formula	symmetry	case	theory	specific surface energy [J/m²]
HfGe2	Cmcm	(010) surface, 14.7 Å film	DFT-PBEsol	1.41
hafnium oxysulfide	No. 198	(001) face, 5.6 Å film	DFT (LDA)	1.64